First-principles data

## rhombohedral ZnLuPO [R-3m]
DFT-PBEsol results
calculated band gap: 0.91 eV

## hexagonal TiSi (titanium monosilicide) [P6$_{3}$/mmc]
PET-OMAD-S (machine-learned potential) results
formation energy: -0.58 eV/atom
observed: TiSi (Pnma): formation enthalpy = -39.2 kcal/mol (298 K)